Compound & Space group & Case & expt. & Theory & Result \\
\hline
rutile tin(IV) oxide & P4₂/mnm & - & band gap = 3.7 eV (rutile) & HSE06 & computed minimum direct band gap 2.351 eV \\
WTiV2O8 & P2/m & -1.5% uniaxial strain along [001] & - & PBE & N(E) within ~0.4 eV of EF 0.470 states/eV per atom; spin polarization near the Fermi level 78.69 %; maximum local spin moment 1.391 μ_B; strain energy 1.235 meV per atom; axial stress under uniaxial loading (tensile positive) -2.266 GPa \\
L12 Fe₃Pt & Pm-3m & - & - & MEAM (force field) & lowest Γ-point phonon frequency excluding acoustic modes (imaginary reported as negative) 144.9 cm^-1 \\
hexagonal titanium diboride & - & - & - & r2SCAN & N(E) within ~0.2 eV of EF 0.130 states/eV per atom \\